## HgSr$_{2}$TeO$_{6}$ [P2$_{1}$/c], temperature: 300
Boltzmann equation in PET-MAD, on a structure that the potential relaxed and DFT didn't results
share of the lattice thermal conductivity that is tunnelling between modes at 300 K by the Boltzmann equation in a learned potential: 18 %
share of the heat-carrying phonons' scattering that is by four-phonon collisions at 300 K by the Boltzmann equation in a learned potential: 8 %
free path beyond which half of the heat is carried at 300 K by the Boltzmann equation in a learned potential: 9.4 nm

## IClF2 [Pnma]
r2SCAN+D4 results
volume: 23 Å³/atom

## Ni$_{2}$ZrSi$_{2}$ [I4/mmm]
DFT-r2SCAN results
energy above competing phases: -43 meV/atom
states at Fermi level: 0.51 per eV per atom

## B2 cobalt aluminide [Pm$\bar{3}$m]
DFT-r2SCAN results
density: 6.27 g/cm³
energy above competing phases: -99 meV/atom
cohesive energy: 4.70 eV/atom
states at Fermi level: 0.18 per eV per atom
expt.: density = 6.14 g/cm³ (B2, from lattice parameters)

## Li$_{7}$Na$_{2}$As$_{3}$ [I4/mmm]
DFT-PBEsol results
electronic permittivity: 8.15
lowest optical vibration at Γ: 56 cm⁻¹
highest vibration at Γ, with the longitudinal shift: 427 cm⁻¹
mean frequency of the polar vibrations: 74 cm⁻¹

## SrSbSeIF [P4/nmm]
DFT-r2SCAN results
least plasma energy over polarisations: 0.01 eV
share of sunlight that a flat surface absorbs: 37 %
plasmonic quality −ε1/ε2 at 1064 nm: 3.95
reflectance at 1064 nm: 72 %
contrast of the reflectance between polarisations at 1064 nm: 68 points

## A15 Nb3Pb [Pm-3n]
PBEsol with the coupling to phonons results
Sommerfeld coefficient γ: 74.77 mJ/(mol K²)

## NbTlI$_{6}$ [R$\bar{3}$]
r2SCAN+rVV10 results
formation energy: -0.5 eV/atom